LDA run on TaVCN (R3m) finished: density of states within about 0.2 eV of the Fermi level = 0.422 states/eV per atom, mean Fermi velocity = 4.681 10⁵ m/s